First-principles data

Task: estimate the LDA result for a neutral selenium-on-gallium antisite (next to 1 Al, 2 S and 1 Se) in a sheet of AlGa5S3Se3 (36 atoms/cell) (remark: doubtful).
Answer: E_vac − E_VBM 5.6 eV

Q: What does PET-MAD-S 1.6 (machine-learned potential) give for ordered GeS0.4Te0.6 [#8]?
A: The enthalpy of formation is -0.1 eV/atom.